Calculated properties

4H-silicon carbide [P63mc, no. 186], defect pair of Ga on the Si site and Cl on the C site (GaSi–ClC), 4H polytype, charge -1, spin 1/2, on the hexagonal site of C and the hexagonal site of Si, about C1 symmetry, nucleus: C with 4 Si at 1.84 to 1.89 Å, 1.84 Å from the atom with the most spin
functional: HSE06
principal ¹³C hyperfine coupling constant of smallest magnitude: 19.3 MHz
A(¹³C) principal value (second largest in magnitude): 19.6 MHz
largest-magnitude principal value of the ¹³C hyperfine tensor: 28.3 MHz
core-polarization contribution to the ¹³C isotropic hyperfine coupling constant: -1.62 MHz

cubic diamond (carbon), substitutional manganese impurity, charge +1, spin 1, about C3v symmetry, nucleus: C with 4 C at 1.54 Å, 3.56 Å from the atom with the most spin, mean of 6 alike
functional: HSE06
principal ¹³C hyperfine coupling constant of smallest magnitude: -0.21 MHz
A(¹³C) principal value (second largest in magnitude): -0.26 MHz
largest-magnitude principal value of the ¹³C hyperfine tensor: 1.30 MHz
core-polarization contribution to the ¹³C isotropic hyperfine coupling constant: -0.03 MHz